Crystal; Space group; Case; Method; Result
Ni9Al3C; P4/mmm, tetragonal; at 9 gigapascals; GGA-PBE; "lattice parameter along the a axis 3.659 angstrom; c-axis lattice parameter 10.35 angstrom; density 7.447 g/cm3; mean nearest-neighbor separation 2.210 angstrom; shortest bond length from Al to its first coordination sphere 2.440 angstrom; maximum first-shell bond length around aluminum 2.640 angstrom"
GaAlP2; P3m1, trigonal; uniaxially strained by -1.5% along [0001]; DFT-LDA; "lattice parameter along the a axis 3.833 angstrom; c-axis lattice parameter 6.201 angstrom; density 3.339 g/cm3; mean nearest-neighbor separation 2.335 angstrom; shortest bond length from P to its first coordination sphere 2.329 angstrom; maximum first-shell bond length around phosphorus 2.346 angstrom"